r2SCAN meta-GGA gives Mn4VNb3 in No. 123 a Vzz(V) of 0.22 ×10²¹ V/m², an EFG asymmetry (V) of 0.00, an absolute value of the nuclear quadrupole coupling constant of vanadium of 0.278 MHz and a highest V NQR frequency of 0.060 MHz.
r2SCAN+rVV10 gives KAuPuSe3 in Cmcm a Vzz(K) of -0.39 ×10²¹ V/m², an EFG asymmetry (K) of 0.09, an absolute value of the nuclear quadrupole coupling constant of potassium of 0.564 MHz and a highest K NQR frequency of 0.283 MHz.
r2SCAN meta-GGA predicts that Ag2SrTeO6 in No. 14 has a Vzz(Te) of 10.1 ×10²¹ V/m² and an EFG asymmetry (Te) of 0.36.
r2SCAN+rVV10 gives Y2LaK3Te6 in No. 12 a Vzz(La) of 1.81 ×10²¹ V/m², an EFG asymmetry (La) of 0.06, an absolute value of the nuclear quadrupole coupling constant of lanthanum of 9.03 MHz, a highest La NQR frequency of 1.93 MHz, a Vzz(Y) of 0.083 ×10²¹ V/m² and an EFG asymmetry (Y) of 0.61.
r2SCAN meta-GGA predicts that CaAu6Al in P4/mmm has a Vzz(Ca) of 2.71 ×10²¹ V/m², an EFG asymmetry (Ca) of 0.00, an absolute value of the nuclear quadrupole coupling constant of calcium of 2.68 MHz, a highest Ca NQR frequency of 0.573 MHz, a Vzz(Al) of -0.70 ×10²¹ V/m² and an EFG asymmetry (Al) of 0.00.
r2SCAN meta-GGA gives NbNi6Ge in P-6m2 a Vzz(Nb) of -3.68 ×10²¹ V/m², an EFG asymmetry (Nb) of 0.00, an absolute value of the nuclear quadrupole coupling constant of niobium of 28.5 MHz, a highest Nb NQR frequency of 4.75 MHz, a Vzz(Ge) of -0.95 ×10²¹ V/m² and an EFG asymmetry (Ge) of 0.00.
r2SCAN+rVV10 predicts that Ag3K3As2 in No. 166 has a Vzz(Ag) of -18.8 ×10²¹ V/m², an EFG asymmetry (Ag) of 0.20, a Vzz(As) of 4.01 ×10²¹ V/m², an EFG asymmetry (As) of 0.00, an absolute value of the nuclear quadrupole coupling constant of arsenic of 30.2 MHz and a highest As NQR frequency of 15.1 MHz.
r2SCAN+rVV10 predicts that La4BCl4 in C2/m has a Vzz(B) of 0.19 ×10²¹ V/m², an EFG asymmetry (B) of 0.59, an absolute value of the nuclear quadrupole coupling constant of boron of 0.187 MHz and a highest B NQR frequency of 0.099 MHz.
r2SCAN+rVV10 gives Tl3AtF2 in P21/m a Vzz(At) of 8.89 ×10²¹ V/m², an EFG asymmetry (At) of 0.96, a Vzz(F) of 1.87 ×10²¹ V/m² and an EFG asymmetry (F) of 0.32.
r2SCAN meta-GGA predicts that AgZn8Ga2 in C2/m has a Vzz(Ag) of 3.92 ×10²¹ V/m², an EFG asymmetry (Ag) of 0.67, a Vzz(Ga) of -7.58 ×10²¹ V/m², an EFG asymmetry (Ga) of 0.51, an absolute value of the nuclear quadrupole coupling constant of gallium of 31.3 MHz and a highest Ga NQR frequency of 16.3 MHz.
r2SCAN+U predicts that CrSrF4 in No. 15 has a Vzz(Sr) of -1.66 ×10²¹ V/m², an EFG asymmetry (Sr) of 0.47, an absolute value of the nuclear quadrupole coupling constant of strontium of 12.2 MHz, a highest Sr NQR frequency of 2.00 MHz, a Vzz(Cr) of 1.99 ×10²¹ V/m² and an EFG asymmetry (Cr) of 0.58.
r2SCAN meta-GGA predicts that Zn2BiLi3O6 in No. 12 has a Vzz(Bi) of -5.79 ×10²¹ V/m², an EFG asymmetry (Bi) of 0.99, an absolute value of the nuclear quadrupole coupling constant of bismuth of 59.1 MHz, a highest Bi NQR frequency of 9.02 MHz, a Vzz(Zn) of 1.10 ×10²¹ V/m² and an EFG asymmetry (Zn) of 0.39.
r2SCAN+rVV10 predicts that YAuSe2 in Pmn21 has a Vzz(Y) of 3.57 ×10²¹ V/m² and an EFG asymmetry (Y) of 0.08.
r2SCAN meta-GGA gives Ga3CuBa2 in No. 25 a Vzz(Cu) of 5.03 ×10²¹ V/m², an EFG asymmetry (Cu) of 0.52, an absolute value of the nuclear quadrupole coupling constant of copper of 26.7 MHz and a highest Cu NQR frequency of 14.0 MHz.
r2SCAN+U predicts that V6KO11 in No. 4 has a Vzz(K) of -1.39 ×10²¹ V/m², an EFG asymmetry (K) of 0.04, an absolute value of the nuclear quadrupole coupling constant of potassium of 2.02 MHz and a highest K NQR frequency of 1.01 MHz.
r2SCAN+rVV10 gives VAg3KSe4 in No. 215 a Vzz(K) of 0.25 ×10²¹ V/m², an EFG asymmetry (K) of 0.00, an absolute value of the nuclear quadrupole coupling constant of potassium of 0.358 MHz, a highest K NQR frequency of 0.179 MHz, a Vzz(Ag) of -4.42 ×10²¹ V/m² and an EFG asymmetry (Ag) of 0.06.
r2SCAN meta-GGA predicts that Ti5C3As2 in No. 166 has a Vzz(As) of -12.2 ×10²¹ V/m², an EFG asymmetry (As) of 0.00, an absolute value of the nuclear quadrupole coupling constant of arsenic of 91.9 MHz and a highest As NQR frequency of 46.0 MHz.
r2SCAN meta-GGA gives Fe2As3P in Pm a Vzz(P) of -8.40 ×10²¹ V/m² and an EFG asymmetry (P) of 0.28.
r2SCAN meta-GGA predicts that Sn2Mg2Ca2Ba in No. 166 has a Vzz(Ba) of -1.32 ×10²¹ V/m², an EFG asymmetry (Ba) of 0.00, an absolute value of the nuclear quadrupole coupling constant of barium of 7.56 MHz, a highest Ba NQR frequency of 3.78 MHz, a Vzz(Ca) of -0.50 ×10²¹ V/m² and an EFG asymmetry (Ca) of 0.00.
r2SCAN+rVV10 gives SnAgCsBr6 in No. 149 a Vzz(Sn) of -0.29 ×10²¹ V/m², an EFG asymmetry (Sn) of 0.00, a Vzz(Br) of 36.7 ×10²¹ V/m², an EFG asymmetry (Br) of 0.36, an absolute value of the nuclear quadrupole coupling constant of bromine of 274 MHz and a highest Br NQR frequency of 140 MHz.
r2SCAN+U predicts that TaMnLi4O6 in No. 5 has a Vzz(Mn) of 5.92 ×10²¹ V/m², an EFG asymmetry (Mn) of 0.11, an absolute value of the nuclear quadrupole coupling constant of manganese of 47.2 MHz, a highest Mn NQR frequency of 14.1 MHz, a Vzz(Ta) of -14.7 ×10²¹ V/m² and an EFG asymmetry (Ta) of 0.11.
r2SCAN meta-GGA gives Co2VScSb2 in No. 31 a Vzz(Sc) of 0.71 ×10²¹ V/m², an EFG asymmetry (Sc) of 0.58, an absolute value of the nuclear quadrupole coupling constant of scandium of 3.80 MHz, a highest Sc NQR frequency of 0.786 MHz, a Vzz(V) of -1.41 ×10²¹ V/m² and an EFG asymmetry (V) of 0.01.
r2SCAN+rVV10 gives Li3BiO(OH)4·2H2O in P-1 a Vzz(Bi) of -74.9 ×10²¹ V/m², an EFG asymmetry (Bi) of 0.20, an absolute value of the nuclear quadrupole coupling constant of bismuth of 764 MHz and a highest Bi NQR frequency of 127 MHz.
r2SCAN meta-GGA gives Fe5WNb2B2 in No. 127 a Vzz(B) of -0.27 ×10²¹ V/m², an EFG asymmetry (B) of 0.34, an absolute value of the nuclear quadrupole coupling constant of boron of 0.264 MHz and a highest B NQR frequency of 0.134 MHz.
r2SCAN+rVV10 predicts that HfRb2Br4Cl2 in No. 12 has a Vzz(Cl) of 4.65 ×10²¹ V/m², an EFG asymmetry (Cl) of 0.12, an absolute value of the nuclear quadrupole coupling constant of chlorine of 9.18 MHz and a highest Cl NQR frequency of 4.60 MHz.
r2SCAN+rVV10 predicts that CsPaH2Cl8 in P-1 has a Vzz(H) of 2.29 ×10²¹ V/m², an EFG asymmetry (H) of 0.01, an absolute value of the nuclear quadrupole coupling constant of hydrogen of 0.158 MHz and a highest H NQR frequency of 0.119 MHz.
r2SCAN meta-GGA predicts that BaMgZnO3 in Cmcm has a Vzz(Ba) of 15.9 ×10²¹ V/m², an EFG asymmetry (Ba) of 0.02, an absolute value of the nuclear quadrupole coupling constant of barium of 90.5 MHz, a highest Ba NQR frequency of 45.2 MHz, a Vzz(Mg) of 1.17 ×10²¹ V/m² and an EFG asymmetry (Mg) of 0.11.
r2SCAN meta-GGA predicts that Y3Ru in Pnma has a Vzz(Ru) of 6.02 ×10²¹ V/m², an EFG asymmetry (Ru) of 0.21, an absolute value of the nuclear quadrupole coupling constant of ruthenium of 66.9 MHz and a highest Ru NQR frequency of 19.9 MHz.
r2SCAN meta-GGA predicts that PaNF in No. 166 has a Vzz(N) of -0.124 ×10²¹ V/m², an EFG asymmetry (N) of 0.00, an absolute value of the nuclear quadrupole coupling constant of nitrogen of 0.061 MHz, a highest N NQR frequency of 0.046 MHz, a Vzz(F) of 1.24 ×10²¹ V/m² and an EFG asymmetry (F) of 0.00.
r2SCAN meta-GGA predicts that Sr2MnRh4As3 in P-4m2 has a Vzz(Sr) of 1.10 ×10²¹ V/m², an EFG asymmetry (Sr) of 0.16, an absolute value of the nuclear quadrupole coupling constant of strontium of 8.11 MHz, a highest Sr NQR frequency of 1.35 MHz, a Vzz(Mn) of 2.08 ×10²¹ V/m² and an EFG asymmetry (Mn) of 0.00.
r2SCAN meta-GGA gives Zn15Ti in No. 187 a Vzz(Ti) of 0.40 ×10²¹ V/m², an EFG asymmetry (Ti) of 0.00, an absolute value of the nuclear quadrupole coupling constant of titanium of 2.42 MHz and a highest Ti NQR frequency of 0.518 MHz.
r2SCAN+U gives NpSrTl2F8 in No. 47 a Vzz(Tl) of 9.34 ×10²¹ V/m², an EFG asymmetry (Tl) of 0.99, a Vzz(Sr) of -5.21 ×10²¹ V/m², an EFG asymmetry (Sr) of 0.65, an absolute value of the nuclear quadrupole coupling constant of strontium of 38.4 MHz and a highest Sr NQR frequency of 6.18 MHz.